First-principles data

At the RPA+ on HSE06's orbitals level, diffusion of interstitial Cl in lithium tantalate (rhombohedral, 1+ charge state) (remark: this method missed its lab check) shows an activation energy for 3D migration of 0.99 eV.